Calculated properties

r2SCAN-D4/SMD//B3LYP-D4 gives the aqueous cleavage of the Si-Ge bond of Si(GeH3)(OH)2-GeH3 (a cluster model of SiGe) by HCl (3 further explicit waters, etchant at 1 mol/L, its parts already together, direct path with no adduct) (remark: this method missed its lab check; ωB97M-V's barriers for Ge and SiGe are far above those from measured etch rates) a free energy of activation ΔG_act (25 °C, max. rise from reactants or any prior minimum) of 96.8 kJ mol⁻¹ and a log10 of the Eyring rate constant per bond (s⁻¹) at 25 °C and 1 M preassociated etchant of -4.2.

r2SCAN-D4/SMD//B3LYP-D4 gives the aqueous cleavage of the Si-N bond of Si(NH2)3-NHSiF3 (a cluster model of silicon nitride) by H3PO4 (3 further explicit waters, etchant at 1 mol/L, associative path) (remark: this method missed its lab check; probably overstates the barrier, as another protonated group would leave first; ωB97M-V's Si-N barriers are far below those from measured etch rates) an overall free-energy barrier ΔG‡ (25 °C, largest climb from the reactants or any earlier minimum, even an off-pathway one) of 114.5 kJ mol⁻¹ and a common logarithm of the transition-state theory (TST) rate per bond per second in 1 molar etchant at 25 °C of -7.3.

PBE0-D3(BJ)/SMD//B3LYP-D4 gives the oxidation of the Si–Sn bond in the SiGeSn cluster model SiH3-SnH3 by H2O2 in aqueous solution (explicit solvation by 3 extra H2O, etchant conc. 1 M, nonconcerted oxidation, alternate mechanism to the lowest found) (remark: this method missed its lab check) a free energy of activation ΔG_act (25 °C, max. rise from reactants or any prior minimum) of 116.0 kJ mol⁻¹.

PBE0-D3(BJ)/SMD//B3LYP-D4 gives the aqueous cleavage of the Ge-Si bond of Ge(SiH3)(OH)2-SiH3 (a cluster model of SiGe) by F⁻ with NH4⁺ (3 further explicit waters, etchant at 1 mol/L, its parts already together, associative path) (remark: this method missed its lab check; ωB97M-V's barriers for Ge and SiGe are far above those from measured etch rates) a free energy of activation ΔG_act (25 °C, max. rise from reactants or any prior minimum) of 130.4 kJ mol⁻¹ and a log10 of the Eyring rate constant per bond (s⁻¹) at 25 °C and 1 M preassociated etchant of -10.1.

PBE0-D3(BJ)/SMD//B3LYP-D4 gives Ge–H bond cleavage by F⁻ in the germanium cluster model GeH(GeH3)2–H in aqueous solution (extra explicit H2O: 6, etchant: 1 mol/L, pathway: direct, no adduct) (remark: this method missed its lab check; ωB97M-V's barriers for Ge and SiGe are far above those from measured etch rates) a free energy of activation ΔG_act (25 °C, max. rise from reactants or any prior minimum) of 154.1 kJ mol⁻¹ and a common logarithm of the transition-state theory (TST) rate per bond per second in 1 molar etchant at 25 °C of -14.2.

LC-ωPBE-D3(BJ)/SMD//B3LYP-D4 predicts that the cleavage of the Y–O bond by aqueous HF2⁻ in the Y(OH)2(H2O)-OY(OH)2(H2O) cluster model of Y2O3 (+3 explicit H₂O, c(etchant) = 1 mol/L, metal first coordinates the entering group, alternative to the most favorable path found) (remark: this method missed its lab check; the metal has fewer neighbors than in many solids, so may react far more easily than its film; the metal may hold too few waters; ωB97M-V's barriers on metals are below measured ones; forms with a further bridge, which can be much lower, were left out) has a free energy of activation ΔG_act (25 °C, max. rise from reactants or any prior minimum) of 47.8 kJ mol⁻¹.

ωB97M-V/SMD//B3LYP-D4 gives the breaking of the silicon-silicon bond in Si(SiH3)2(OH)-SiH3 (a molecular model of silicon) by the F⁻ ion in water (4 additional explicit H₂O, etchant at 1 mol L⁻¹, associative reaction path) (remark: this method missed its lab check) a free energy of activation ΔG_act (25 °C, max. rise from reactants or any prior minimum) of 64.5 kJ mol⁻¹, a common logarithm of the transition-state theory (TST) rate per bond per second in 1 molar etchant at 25 °C of 1.5 and a per-bond log_10(k_TST/L mol⁻¹ s⁻¹) at 25 °C in the dilute limit of 1.5.

LC-ωPBE-D3(BJ)/SMD//B3LYP-D4 gives the cleavage of the Si–Sn bond by HF in water for the Si(OH)3-SnH3 cluster model of SiGeSn (3 additional explicit H₂O, etchant at 1 mol L⁻¹, associative reaction path) (remark: this method missed its lab check) a free energy of activation ΔG_act (25 °C, max. rise from reactants or any prior minimum) of 55.9 kJ mol⁻¹ and a common logarithm of the transition-state theory (TST) rate per bond per second in 1 molar etchant at 25 °C of 3.0.

ωB97M-V/C-PCM//B3LYP-D4 gives the Si-N bond-breaking reaction in wet etching of silicon nitride by aqueous F⁻ (cluster model Si(OH)3-NH2) (2 additional explicit H₂O, etchant at 1 mol L⁻¹, associative reaction path) (remark: this method missed its lab check; ωB97M-V's Si-N barriers are far below those from measured etch rates) a free energy of activation ΔG_act (25 °C, max. rise from reactants or any prior minimum) of 35.8 kJ mol⁻¹ and a common logarithm of the transition-state theory (TST) rate per bond per second in 1 molar etchant at 25 °C of 6.5.

LC-ωPBE-D3(BJ)/SMD//B3LYP-D4 gives the aqueous cleavage of the Si-O bond of Si(CH3)-O at a corner of the cage Si4O6, whose other corners bear H (a cluster model of a low-k organosilicate) by F⁻ (3 additional explicit H₂O, etchant at 1 mol L⁻¹, associative reaction path) (remark: this method missed its lab check) a free energy of activation ΔG_act (25 °C, max. rise from reactants or any prior minimum) of 48.5 kJ mol⁻¹ and a common logarithm of the transition-state theory (TST) rate per bond per second in 1 molar etchant at 25 °C of 4.3.

LC-ωPBE-D3(BJ)/SMD//B3LYP-D4 predicts that the aqueous cleavage of the Si-N bond of Si(NH2)2(OH)-NH2 (a cluster model of silicon nitride) by water (helped by H3PO4) (3 further explicit waters, etchant at 1 mol/L, associative path) (remark: this method missed its lab check; ωB97M-V's Si-N barriers are far below those from measured etch rates) has a free energy of activation ΔG_act (25 °C, max. rise from reactants or any prior minimum) of 39.6 kJ mol⁻¹ and a common logarithm of the transition-state theory (TST) rate per bond per second in 1 molar etchant at 25 °C of 5.8.

ωB97M-V/SMD//B3LYP-D4 gives the aqueous cleavage of the Ti-N bond of Ti(OOH)(OH)2-NHTi(OH)3 (a cluster model of titanium nitride in peroxide) by F⁻ (3 additional explicit water molecules, 1 M etchant, pathway in which the metal first binds the incoming group) (remark: this method missed its lab check; the metal has fewer neighbors than in many solids, so may react far more easily than its film; the metal may hold too few waters; ωB97M-V's barriers on metals are below measured ones; forms with a further bridge, which can be much lower, were left out) a free energy of activation ΔG_act (25 °C, max. rise from reactants or any prior minimum) of 33.1 kJ mol⁻¹ and a common logarithm of the transition-state theory (TST) rate per bond per second in 1 molar etchant at 25 °C of 7.0.

ωB97M-V/C-PCM//B3LYP-D4 gives the Si–N bond-breaking reaction between HF and Si(OH)3-NHSi(OH)3 (silicon nitride in the cluster approximation) under aqueous conditions (3 additional explicit H₂O, etchant at 1 mol L⁻¹, associative reaction path) (remark: this method missed its lab check; ωB97M-V's Si-N barriers are far below those from measured etch rates) a free energy of activation ΔG_act (25 °C, max. rise from reactants or any prior minimum) of 43.2 kJ mol⁻¹ and a common logarithm of the transition-state theory (TST) rate per bond per second in 1 molar etchant at 25 °C of 5.2.

ωB97M-V/C-PCM//B3LYP-D4 predicts that the aqueous oxidation of the Ge-Si bond of Ge(SiH3)(OH)2-SiH3 (a cluster model of SiGe) by peracetic acid with HF (nonconcerted oxidation, 3 additional explicit H₂O, 1 M preformed etchant complex) (remark: this method missed its lab check; ωB97M-V's barriers for Ge and SiGe are far above those from measured etch rates) has a free energy of activation ΔG_act (25 °C, max. rise from reactants or any prior minimum) of 84.8 kJ mol⁻¹ and a log10 of the Eyring rate constant per bond (s⁻¹) at 25 °C and 1 M preassociated etchant of -2.1.

PBE0-D3(BJ)/SMD//B3LYP-D4 predicts that the Si-H oxidation step for SiGe in aqueous PAA (peracetic acid) modeled with the Si(GeH3)(SiH3)(OH)-H cluster (1 M etchant, +3 explicit H2O, multi-step oxidation) (remark: this method missed its lab check) has a free energy of activation ΔG_act (25 °C, max. rise from reactants or any prior minimum) of 86.1 kJ mol⁻¹ and a common logarithm of the transition-state theory (TST) rate per bond per second in 1 molar etchant at 25 °C of -2.3.

ωB97M-V/C-PCM//B3LYP-D4 gives aqueous-phase Si–N bond cleavage by H2O in the silicon nitride model cluster Si(OH)3-NH2 (1 further explicit water, in pure water, associative path) (remark: this method missed its lab check; ωB97M-V's Si-N barriers are far below those from measured etch rates) a free energy of activation ΔG_act (25 °C, max. rise from reactants or any prior minimum) of 72.3 kJ mol⁻¹ and a log10 of the reaction rate per bond in 1/s from the Eyring equation for pure water at 25 °C of 0.1.